First-principles data

harmonic transition-state theory on r2SCAN+rVV10//rev-vdW-DF2 gives the reaction MoCpN* → Mo(Cp)* + N* on Mo(111) (remark: the same calculation in rev-vdW-DF2 missed its lab check on barriers) a lg(k_fwd/s⁻¹) at 200 °C of 3.8, a lg(k_fwd/s⁻¹) at 300 °C of 5.4, a lg(k_fwd/s⁻¹) at 400 °C of 6.6 and a log10 of the reverse rate coefficient in s⁻¹ per surface site at 300 °C, for unit coverages of the reacting species of 1.8.
r2SCAN ΔSCF on r2SCAN+rVV10 geometries predicts that a C atom (in C2H6Al; bonded to 3 H and Al; one of 2 alike) of the adsorbed product of the step N-H* + AlMe3 → N-AlMe2* + CH4 on β-Si₃N₄(0001) termination carrying 6.0 NH₂ + 6.0 NH per nm² (coverage 0.67 per nm²) (remark: its lab check passed, but had no case like this; the product may have lower forms) has a C 1s core-level binding energy (CLBE, from the surface's pre-adsorption vacuum level, aligned to one measured peak) of 286.84 eV.